TlBa2ReO6 (R-3, No. 148) by DFT-r2SCAN → density 7.46 g/cm³, energy above competing phases 32 meV/atom, cohesive energy 5.32 eV/atom
Ca5V3O13 (P-3, No. 147) by r2SCAN+U → shear modulus 27 GPa, Young's modulus 70 GPa